{"formula": "Ga4Co2Hf3", "sg": "P-6, no. 174", "case": "Sn dopant on a Ga site (SnGa) (9-fold site), 25% Sn", "xc": "r2SCAN", "D(E) averaged from about 0.4 eV below to about 0.4 eV above EF [states/eV per atom]": 0.365}
{"formula": "Al5Rh2Hf", "sg": "I4/mmm, no. 139", "case": "neutral Rh monovacancy (VRh), 40-atom cell, from the pure elements", "xc": "OFR2", "remark": "doubtful: it includes the strain energy of another functional's geometry", "ΔEf [eV]": 2.01}
{"formula": "PtRhGe", "sg": "F-43m, no. 216", "xc": "HSE06", "calculated VBM–CBM gap [eV]": 0.00}
{"formula": "Mg2RuCoSb2", "sg": "C2/c", "case": "Cu substituting for Co, 1 in 4", "xc": "PET-OMat-S (machine-learned potential)", "ΔE_sub [eV]": 0.35}
{"formula": "LaYAgZn", "sg": "F-43m", "case": "(110) surface, 7.7 Å film", "xc": "HSE06", "vacuum work function [eV]": 3.12}
{"formula": "AlCl3", "sg": "R-3, no. 148", "case": "freestanding sheet, 2 layers", "xc": "PET-OMAD-S+D3(BJ) (machine-learned potential)", "cleavage energy [J m-2]": 0.26}
{"formula": "AlIn5P6", "sg": "Pmm2, no. 25", "case": "neutral P monovacancy (VP) (site 3 of 4), 24-atom cell", "xc": "SCAN+rVV10", "remark": "doubtful: the moment doesn't fit the electron count, so bands are partly filled on this k-mesh", "M_tot per cell [Bohr magnetons]": 0.889, "maximum local spin moment [Bohr magnetons]": 0.097}
{"formula": "Pd6Sb2P", "sg": "P-62m, no. 189", "xc": "PET-MAD-S 1.6 (machine-learned potential)", "minimum optical phonon frequency ω_min at the Γ point (imaginary modes negative) [1/cm]": 71.67}
{"formula": "BaSrTe2", "sg": "R3m", "case": "neutral Ba-on-Sr antisite, 28-atom cell", "xc": "r2SCAN", "mean radial displacement of the defect's first coordination shell (positive outward) [Å]": 0.078, "largest displacement magnitude among host-lattice atoms [Å]": 0.081}
{"formula": "Ga2InLa4", "sg": "R-3m, no. 166", "xc": "PBEsol", "minimum optical phonon frequency ω_min at the Γ point (imaginary modes negative) [1/cm]": 52.93}
{"formula": "CoCu3", "sg": "C2/m", "case": "(010) surface, 3.7 Å film", "xc": "PBEsol", "calculated VBM–CBM gap [eV]": 0.00}
{"formula": "ZrCo2Si2", "sg": "I4/mmm, no. 139", "case": "Au dopant on a Co site (AuCo), 1 in 10", "xc": "r²SCAN+rVV10", "ΔE_sub [eV]": 1.61}